{"formula": "wurtzite gallium mononitride", "sg": "P6₃mc, #186", "case": "complex of a Mg dopant on a Ga site and a Mn dopant on a Ga site, charge +1, spin 1, about Cs symmetry, nucleus: Mn with 4 N at 1.76 to 1.82 Å, part of the defect and with the most spin", "xc": "HSE06", "remark": "not checked against measurements", "CQ(⁵⁵Mn) [MHz]": 8.72, "EFG asymmetry parameter η": 0.47}
{"formula": "wurtzite aluminium nitride", "sg": "P6₃mc, #186", "case": "Mn dopant on an Al site, charge 0, spin 2, about C3v symmetry, nucleus: Mn with 4 N at 1.91 to 1.99 Å, part of the defect and with the most spin", "xc": "DD-PBE0 on HSE06 geometries", "remark": "not checked against measurements", "CQ(⁵⁵Mn) [MHz]": 119}
{"formula": "zinc blende Si₀.₅Ge₀.₅", "case": "Mn at an interstitial site, an ordered alloy, charge +1, spin 2, about C3v symmetry, nucleus: Mn with 4 Si at 2.40 to 2.52 Å and 6 Ge at 2.81 to 2.83 Å, part of the defect and with the most spin", "xc": "r2SCAN on HSE06 geometries", "remark": "not checked against measurements", "CQ(⁵⁵Mn) [MHz]": -45.8}
{"formula": "hafnon (hafnium(IV) silicate)", "case": "Mn dopant on a Hf site, charge +2, spin 5/2, about Cs symmetry, nucleus: Mn with 6 O at 1.85 to 2.07 Å, part of the defect and with the most spin", "xc": "DD-PBE0 on HSE06 geometries", "remark": "not checked against measurements", "CQ(⁵⁵Mn) [MHz]": 23.1}
{"formula": "sinoite (disilicon dinitride oxide)", "case": "Mn dopant on a Si site, charge 0, spin 3/2, about C1 symmetry, nucleus: Mn with 1 O at 1.77 Å and 3 N at 1.81 to 1.84 Å, part of the defect and with the most spin", "xc": "HSE06", "remark": "not checked against measurements; the sign means little, as η is near 1", "CQ(⁵⁵Mn) [MHz]": -74.5, "EFG asymmetry parameter η": 0.99}
{"formula": "diamond cubic elemental silicon", "sg": "Fd3̄m, #227", "case": "complex of Au at a substitutional site and Mn at an interstitial site, charge +1, spin 3/2, about C3v symmetry, nucleus: Mn with 9 Si at 2.51 to 2.77 Å and 1 Au at 2.57 Å, part of the defect and with the most spin", "xc": "PBEsol on HSE06 geometries", "remark": "not checked against measurements; may be spin-contaminated; sensitive to the k-mesh", "CQ(⁵⁵Mn) [MHz]": -27.3}